Calculated properties

1. the aqueous cleavage of the Si-O bond of Si(OSiH3)2(CH3)-OSiH3 (a cluster model of a low-k organosilicate) by H3PO4 with H3O⁺, 3 further explicit waters, etchant at 1 mol/L, its parts already together, direct path with no adduct: PBE0-D3(BJ)/SMD//B3LYP-D4 (remark: this method missed its lab check) G(reactant complex) − G(separated reactants) at 25 °C 29.4 kJ mol⁻¹, ΔGTS vs. isolated reactants (Si–O formation + Si–O scission + 2 H transfers, T = 25 °C) 80.0 kJ mol⁻¹, relative Gibbs energy of the post-reaction complex (25 °C, separated reactants as zero) 30.3 kJ mol⁻¹
2. the aqueous oxidation of the Si-H bond of Si(SiH3)2(OH)-H (a cluster model of silicon) by H2O2 with NH3, 3 further explicit waters, etchant at 1 mol/L, its parts already together, multistep oxidation: LC-ωPBE-D3(BJ)/SMD//B3LYP-D4 (remark: this method missed its lab check) G(reactant complex) − G(separated reactants) at 25 °C 16.6 kJ mol⁻¹, G(TS1) − G(separated reactants) for Si–O bond formation with H transfer at 25 °C 36.3 kJ mol⁻¹, free energy ΔG of the reaction intermediate referenced to infinitely separated reactants (adduct, 25 °C) 30.0 kJ mol⁻¹, free energy of the second transition state (formation of the H-O bond with cleavage of the Si-H and O-O bonds) with respect to the isolated reactants at 25 °C 121.0 kJ mol⁻¹, relative Gibbs energy of the post-reaction complex (25 °C, separated reactants as zero) -418.5 kJ mol⁻¹
3. the aqueous cleavage of the Si-N bond of Si(CH2SiH3)(OH)2-NHSiH3 (a cluster model of SiCN) by H3PO4 with H3O⁺, 3 further explicit waters, etchant at 1 mol/L, its parts already together, associative path: ωB97M-V/C-PCM//B3LYP-D4 (remark: this method missed its lab check) G(reactant complex) − G(separated reactants) at 25 °C 14.9 kJ mol⁻¹, G(TS1) − G(separated reactants) for Si–O formation at 25 °C 51.0 kJ mol⁻¹, free energy ΔG of the reaction intermediate referenced to infinitely separated reactants (adduct, 25 °C) 20.7 kJ mol⁻¹, relative Gibbs energy of the post-reaction complex (25 °C, separated reactants as zero) -51.1 kJ mol⁻¹
4. aqueous cleavage of the Si-C bond of Si(OH)-CH2 at a corner of the cage Si4(CH2)6, whose other corners bear H (a cluster model of SiC) by acid hydrolysis with H3O⁺, 1 M etchant, +3 explicit H2O, dissociative route: ωB97M-V/SMD//B3LYP-D4 (remark: this method missed its lab check; probably too high, as the hydronium must stay beside the bond) G(reactant complex) − G(separated reactants) at 25 °C 29.3 kJ mol⁻¹, Gibbs energy of the first transition state relative to the separated reactants (Si-C breaks and 3 H transfers, 25 °C) 157.9 kJ/mol, free energy of the bond-cleaved intermediate (no replacement group bound) with respect to the isolated reactants at 25 °C 71.6 kJ mol⁻¹, relative Gibbs energy of the post-reaction complex (25 °C, separated reactants as zero) -37.8 kJ mol⁻¹
5. the aqueous cleavage of the Si-N bond of Si(OH)3-NHSiH3 (a cluster model of silicon nitride) by acid hydrolysis with H3O⁺, no further explicit waters, etchant at 1 mol/L, associative path: LC-ωPBE-D3(BJ)/SMD//B3LYP-D4 (remark: this method missed its lab check; with so few waters the separated reactants lie too high, so the etchant seems too reactive) G(reactant complex) − G(separated reactants) at 25 °C -34.9 kJ mol⁻¹, free energy ΔG of the reaction intermediate referenced to infinitely separated reactants (adduct, 25 °C) -29.2 kJ mol⁻¹, ΔG‡(TS2) with respect to the separated reactants for Si–N bond scission at 25 °C 24.2 kJ mol⁻¹, relative Gibbs energy of the post-reaction complex (25 °C, separated reactants as zero) -91.3 kJ mol⁻¹
6. 2HF-mediated cleavage of the Si–N bond in the SiO_xN_y cluster Si(OSiH3)3–NHSiH3 in aqueous solution, 3 extra explicit H2O, [preassociated etchant] = 1 M, associative mechanism: LC-ωPBE-D3(BJ)/SMD//B3LYP-D4 (remark: this method missed its lab check) G(reactant complex) − G(separated reactants) at 25 °C 32.6 kJ mol⁻¹, G(TS1) − G(separated reactants) for Si–F formation at 25 °C 49.0 kJ mol⁻¹, free energy ΔG of the reaction intermediate referenced to infinitely separated reactants (adduct, 25 °C) 6.2 kJ mol⁻¹, ΔG‡(TS2) with respect to the separated reactants for Si–N bond scission at 25 °C 22.9 kJ mol⁻¹, relative Gibbs energy of the post-reaction complex (25 °C, separated reactants as zero) -31.8 kJ mol⁻¹
7. hydrolysis of the Si–F bond of Si(OH)3-F in water, +2 explicit H2O, pure H2O, associative: LC-ωPBE-D3(BJ)/SMD//B3LYP-D4 (remark: this method missed its lab check) G(reactant complex) − G(separated reactants) at 25 °C 12.7 kJ mol⁻¹, G(TS1) − G(separated reactants) for Si–O formation at 25 °C 42.3 kJ mol⁻¹, ΔG(INT1, adduct) at 25 °C relative to separated reactants 38.4 kJ mol⁻¹, Gibbs free energy change from the separated reactants to the second intermediate, an adduct, at 25 °C 63.9 kJ mol⁻¹, ΔG(separated reactants → TS3, 25 °C) for Si–F cleavage coupled with 2 H transfers 78.7 kJ mol⁻¹, relative Gibbs energy of the post-reaction complex (25 °C, separated reactants as zero) 36.2 kJ mol⁻¹